- tetragonal P42/nmc phase of HfO2 with 25% Zr on cation sites, the dopants filling neighbouring cation planes one after another, planes normal to the polar phase's b axis, supercell of Hf24Zr8O64, σij = 0 for all components: r²SCAN (remark: not checked against measurements) ⟨ε∞⟩ 4.82
- polar orthorhombic (Pca2_1) HfO2, V on 12.5% of cation sites, compensating cation vacancies on 3.12% of cation sites, stress-free, Hf27V4O64 SQS supercell, one configuration: HSE (remark: not checked against measurements) ⟨ε∞⟩ 4.54
- ZrO2 (polar orthorhombic, Pca2_1) co-doped with Gd on 3.12% and Ga on 3.12% of cation sites, with charge-compensating vacancies on 1.56% of the O sublattice, stress-free, Zr30GdGaO63 SQS supercell, one configuration: HSE (remark: not checked against measurements) ⟨ε∞⟩ 4.62
- tetragonal (P42/nmc) ZrO2 with Gd on 12.5% of the cation sites and F on 6.25% of the anion sites, stress-free, one quasi-random Zr28Gd4O60F4 cell: r2SCAN+rVV10 (remark: not checked against measurements) ⟨ε∞⟩ 4.85
- vacancy-compensated Gd-doped Pca2₁ Hf0.25Zr0.75O2, Gd on 12.5% of cation sites and vacancies on 3.12% of O sites, stress-free, Zr21Hf7Gd4O62 SQS supercell, one configuration: r2SCAN+rVV10 (remark: not checked against measurements; the polar phase is strongly distorted; a more distorted form of the stress-free polar phase is lower) ⟨ε∞⟩ 4.84
- tetragonal (P42/nmc) HfO2 with Si on 12.5% of the cation sites, with the dopants clustered on neighbouring sites, stress-free, Hf28Si4O64 cell: DFT-LDA (remark: not checked against measurements; the tetragonal cell is distorted, and is tetragonal only on average) ⟨ε∞⟩ 4.97
- polar orthorhombic (Pca21) Hf0.5Zr0.5O2 with Ga on 12.5% of the cation sites and compensating vacancies on 3.12% of the O sites, stress-free, one quasi-random Hf14Zr14Ga4O62 cell: r²SCAN (remark: not checked against measurements; the polar phase is strongly distorted) ⟨ε∞⟩ 4.70
- Y-doped tetragonal (P42/nmc) Hf0.5Zr0.5O2 with Y on 12.5% of cation sites and compensating vacancies on 3.12% of O sites, coherent with the (001) plane of the polar phase at 0% biaxial strain, in its own most stable orientation, one SQS supercell (Hf14Zr14Y4O62): r2SCAN+rVV10 (remark: not checked against measurements; the tetragonal cell is distorted, and is tetragonal only on average) ⟨ε∞⟩ 4.75
- Ca-doped tetragonal (P42/nmc) HfO2 with Ca on 6.25% of cation sites and compensating vacancies on 3.12% of O sites, coherent with the (111) plane of the polar phase at +2% biaxial strain, in its own most stable orientation, one SQS supercell (Hf30Ca2O62): GGA-PBEsol (remark: not checked against measurements; the tetragonal cell is distorted, and is tetragonal only on average) ⟨ε∞⟩ 5.01
- P21/c monoclinic HfO2 with 12.5% La and 6.25% Ce cation-site substitution and 3.12% compensating O-site vacancies, stress-free, Hf26La4Ce2O62 SQS supercell, one configuration: DFT-LDA (remark: not checked against measurements) ⟨ε∞⟩ 5.12
- polar o-phase ZrO2 with Ce on 6.25% of cation sites, the dopants occupying neighbouring cation planes one after another, perpendicular to the Pca2_1 c axis, supercell of Zr30Ce2O64, σij = 0 for all components: DFT-LDA (remark: not checked against measurements) ⟨ε∞⟩ 5.65
- Yb-doped tetragonal (P42/nmc) Hf0.5Zr0.5O2 with Yb on 12.5% of cation sites and compensating vacancies on 3.12% of O sites, stress-free, Hf14Zr14Yb4O62 SQS supercell, one configuration: r²SCAN (remark: not checked against measurements; the tetragonal cell is distorted, and is tetragonal only on average) ⟨ε∞⟩ 4.78